Task: estimate the r2SCAN+rVV10 result for PN2H [P212121].
Answer: D_calc 2.64 g cm⁻³, signed distance to the hull of all other phases (positive above) -62 meV atom⁻¹ and cohesive energy E_c 4.38 eV atom⁻¹

Task: estimate the DFT-r2SCAN result for SmZnGe [P6_3/mmc, no. 194].
Answer: D_calc 7.58 g cm⁻³, signed distance to the hull of all other phases (positive above) -85 meV atom⁻¹ and total density of states (TDOS) at E_F 0.25 per eV per atom

Task: estimate the DFT-r2SCAN result for CaBe2Ge2-type PrNi2As2.
Answer: D_calc 8.11 g cm⁻³, signed distance to the hull of all other phases (positive above) -5 meV atom⁻¹ and total density of states (TDOS) at E_F 0.35 per eV per atom

Task: estimate the DFT-r2SCAN result for YCu4Zn4Ga4 [I4/mmm, no. 139].
Answer: D_calc 7.76 g cm⁻³, cohesive energy E_c 3.14 eV atom⁻¹ and total density of states (TDOS) at E_F 0.194 per eV per atom

Q: What does r2SCAN+rVV10 give for Gd2Ni2Cl [P6_3/mmc, no. 194]?
A: The D_calc is 7.44 g cm⁻³, the signed distance to the hull of all other phases (positive above) is 15 meV atom⁻¹, the cohesive energy E_c is 4.89 eV atom⁻¹ and the total density of states (TDOS) at E_F is 0.79 per eV per atom.

Task: estimate the DFT-r2SCAN result for Pr2Ni7 [R-3m].
Answer: D_calc 8.78 g cm⁻³, signed distance to the hull of all other phases (positive above) -1 meV atom⁻¹ and total density of states (TDOS) at E_F 0.75 per eV per atom

Q: What does r2SCAN+rVV10 give for Sc2GeTe [R-3m, no. 166]?
A: The D_calc is 5.21 g cm⁻³, the signed distance to the hull of all other phases (positive above) is 20 meV atom⁻¹, the cohesive energy E_c is 4.95 eV atom⁻¹ and the total density of states (TDOS) at E_F is 0.14 per eV per atom.

Task: estimate the DFT-r2SCAN result for Eu2RhH6 [Fm-3m, no. 225].
Answer: D_calc 6.57 g cm⁻³, signed distance to the hull of all other phases (positive above) 25 meV atom⁻¹, cohesive energy E_c 3.29 eV atom⁻¹ and total density of states (TDOS) at E_F 0.19 per eV per atom

Task: estimate the DFT-r2SCAN result for SrDy2O4 [Fd-3m, no. 227].
Answer: D_calc 6.78 g cm⁻³ and signed distance to the hull of all other phases (positive above) 31 meV atom⁻¹

Task: estimate the DFT-PBEsol result for cubic iron germanide.
Answer: D_calc 8.79 g cm⁻³, signed distance to the hull of all other phases (positive above) 13 meV atom⁻¹ and total density of states (TDOS) at E_F 0.78 per eV per atom

Q: What does r2SCAN+rVV10 give for NaAgCl4 [P21/c]?
A: The D_calc is 3.14 g cm⁻³, the signed distance to the hull of all other phases (positive above) is 16 meV atom⁻¹ and the cohesive energy E_c is 2.60 eV atom⁻¹.

Q: What does DFT-r2SCAN give for Tl2Cu2SnTe4 [Ibam]?
A: The D_calc is 6.99 g cm⁻³, the signed distance to the hull of all other phases (positive above) is 48 meV atom⁻¹, the cohesive energy E_c is 2.91 eV atom⁻¹ and the total density of states (TDOS) at E_F is 0.21 per eV per atom.